We ran r2SCAN + Boltzmann transport with a constant relaxation time on B2 ScAl [#221] (r2SCAN-optimized geometry) (remark: this method missed its lab check on Hall coefficients for a constant mean free path) and found that its 295 K ordinary Hall coeff. (low field, − for electrons, + for holes) is -1.96 ×10⁻¹⁰ m³/C.